Calculated properties

[r2SCAN on r2SCAN+rVV10 geometries] bare (0001) surface of α-Al2O3, surface Al atom (bonded to 3 O, and to Cl of the adsorbate; 0.2 Å above the adsorbate-free surface's top heavy atom; one of 2 alike) beside intact adsorbed Si2Cl6, θ = 0.73 nm⁻² (remark: at best metastable, as a reacted form is lower): Bader atomic charge q(Al) in the electronic ground state = 2.45 e, Al Bader charge (core-hole state, incl. hole charge) = 2.88 e